Calculated properties

Q: What does r2SCAN+rVV10 give for the etch step (*Ge)GeH(OH)2 + H2O(g) → *GeH + GeH(OH)3(g) (H2O breaking the last Ge-Ge back bond) on Ge(111) with a monolayer of H (one on each outermost Ge atom) (periodic slab with a lateral area of 1.25 nm²) (remark: its k-points omit Γ, so the gap may be too wide)?
A: The lowest unoccupied eigenvalue of the reacted slab, referenced to the vacuum level, with no gas-phase products present is -3.20 eV.

Task: estimate the HSE06-D3(BJ)//r2SCAN+rVV10 result for the etch step (*CH2)SiF3 + HF(g) + H2O(g) → *CH3 + H2O(g) + SiF4(g) (HF breaking the last Si-C back bond, with H2O as the proton's relay) on α-cristobalite SiO₂(101) surface with 4.9 single silanols/nm² (periodic slab with a lateral area of 1.63 nm²).
Answer: lowest unoccupied eigenvalue of the reacted slab, referenced to the vacuum level, with no gas-phase products present -1.27 eV

Q: What does r2SCAN+rVV10 give for the etch step (*Si)3SiBr + H2O(g) → (*Si)3Si(OH) + HBr(g) (H2O replacing Br) on Si(111) with a monolayer of Br (one on each outermost Si atom) (periodic slab with a lateral area of 1.15 nm²) (remark: its k-points omit Γ, so the gap may be too wide)?
A: The lowest unoccupied eigenvalue of the reacted slab, referenced to the vacuum level, with no gas-phase products present is -4.37 eV.

Q: What does HSE06-D3(BJ)//r2SCAN+rVV10 give for the etch step (*C)2(*CH)CH + H2O(g) → (*C)2(*CH)C(OH) + H2(g) (H2O replacing H) on diamond(100)-(2×1), with one H on each dimer atom (1.01 nm² cell) (remark: its k-points omit Γ, so the gap may be too wide)?
A: The lowest unoccupied eigenvalue of the reacted slab, referenced to the vacuum level, with no gas-phase products present is -0.58 eV.

Task: estimate the HSE06-D3(BJ)//r2SCAN+rVV10 result for the etch step (*Ge)2(*SiH)Ge(OH) + H2O(g) + H2O(g) → (*Ge)(*SiH)Ge(OH)2 + *GeH + H2O(g) (H2O breaking the Ge-Ge back bond, with a second H2O as the proton's relay) on Si₀.₅Ge₀.₅(100)(2×1) with two H per dimer (one on each atom) (periodic slab with a lateral area of 1.22 nm²) (remark: its k-points omit Γ, so the gap may be too wide; one random arrangement of the alloy).
Answer: lowest unoccupied eigenvalue of the reacted slab, referenced to the vacuum level, with no gas-phase products present -3.13 eV

Q: What does HSE06-D3(BJ)//r2SCAN+rVV10 give for the reaction NH2* + MeOH → OMe* + NH3 (surface group's replacement) on GaN(10-10), with one NH2 on each top Ga and one H on each top N (0.99 nm² cell)?
A: The vacuum-aligned lowest empty level of the slab after reaction and purge of any gaseous product is -2.19 eV.

Task: estimate the HSE06-D3(BJ)//r2SCAN+rVV10 result for the reaction O-H* + O-Ta(NtBu)(NEt2)2* → (O)2Ta(NtBu)(NEt2)* + HNEt2 (later ligand exchange; following O-H* + Ta(NtBu)(NEt2)3 → O-Ta(NtBu)(NEt2)2* + HNEt2; the grafted Ta is bonded to two O and one OH of the surface) on hydroxylated monoclinic HfO2(001), with 7.6 bridging OH per nm² (1.06 nm² cell).
Answer: vacuum-aligned lowest empty level of the slab after reaction and purge of any gaseous product -1.79 eV